First-principles data

## Ru [P6$_3$/mmc], Ir replacing Ru at the I$_1$ fault, (0001) plane,
r²SCAN results
remark: this method missed its lab check
change in fault energy per 1% of sites, estimated for a dilute random solid solution: -2.0 mJ/m²

## rutile TiO2 with 2 Al for Ti and 1 O vacancy in 16 formula units, lowest arrangement found, (001) film at +2% biaxial strain, space group Cm, the ideal rutile cell's axes a ≤ b, single domain at 0 K and fixed strain
DFT-LDA results
remark: the same calculation in r2SCAN+rVV10 missed its lab check; the rutile cell can't hold a distortion that may lower it; a very soft mode makes the permittivity uncertain normal to the film; the cell is polar, so this may be a frozen ferroelectric's response; undoped rutile TiO2 comes out much too soft
avg. static dielectric constant κ: 353
static relative permittivity along the film normal: 610
static dielectric tensor component ε$_{aa}$: 224
b-axis static dielectric constant: 224
static permittivity ε$_c$: 610

## beta-Ga$_2$O$_3$ [C2/m], Be interstitial (Be$_{\mathrm{i}}$), minimum-energy geometry along the jump path
GGA-PBEsol results
remark: not checked against measurements
defect relaxation volume in charge state +2 at E$_F$ = E$_{VBM}$: 3.9 Å³
trace of the relaxation volume tensor for q = +2, E$_F$ at the CBM: 18.5 Å³

## thiophene adsorbed on TiN(111), with a full layer of O in the places of the next N, and H on one O in three, adsorbed as the whole molecule, 1.08 per square nanometre
r²SCAN+rVV10 results
remark: not checked against measurements; an idealized termination
E$_{ad}$ (negative values indicate attraction to the surface): -0.53 eV